{"compound": "reaction Al(acac)(CH3)* → Al(CH3)* + acac* on Ru(10-15)", "system": "acac: acetylacetonate", "method": "optB88-vdW//rev-vdW-DF2", "remark": "this method puts whole depositions too far uphill", "reaction energy (each species adsorbed separately) [eV]": 0.08}
{"compound": "the reaction CH2C(C)O* + O* → CHC(C)O* + OH* on Mo(110)", "method": "optB88-vdW//rev-vdW-DF2", "remark": "not checked against measurements", "reaction energy (each species adsorbed separately) [eV]": 1.31}